Calculated properties

With PET-OMAD-S (machine-learned potential), we obtain for Ti3Ir2Pt (space group P4/mmm) (+2.4% biaxial strain in the (001) plane) a mean atomic volume of 15.1 Å³/atom.
With HSEsol, we obtain for In2Se (space group P-3m1) a density of states N(E) averaged over approximately E$_F$ ± 0.2 eV of 0.270 states/eV per atom and a Fermi-surface average of v$_F$ of 9.381 10⁵ m/s.
Calculations on Y4FeRuNi2 (space group I4/mmm) (-1.5% biaxial strain in the (110) plane) with r2SCAN+rVV10 yield a mean atomic volume of 18.5 Å³/atom.
Calculations on Mg2TeS (space group Cm) with GGA-PBEsol yield a Γ-point frequency of the computational cell's topmost phonon branch of 332.8 cm^-1 and a mixing enthalpy with respect to F$\bar{4}$3m MgTe and F$\bar{4}$3m MgS of 28.57 meV/atom.
Calculations on InLiSn (space group F-43m) with WC yield a density of states N(E) averaged over approximately E$_F$ ± 0.2 eV of 0.426 states/eV per atom and a Fermi-surface average of v$_F$ of 11.31 10⁵ m/s.
With optPBE-vdW, we obtain for GaSCl (space group P21/m) a lowest zone-center optical phonon frequency (negative if imaginary) of 66.80 cm^-1.
Calculations on CdSnZn2Te4 (space group I-4) with evGW@r2SCAN yield a calculated band gap E$_g$ of 1.19 eV.
With r2SCAN+D3(BJ), we obtain for trigonal TaWS$_2$Se$_2$ (space group No. 156) (+2% biaxial strain in the (0001) plane) a lowest zone-center optical phonon frequency (negative if imaginary) of 20.40 cm^-1.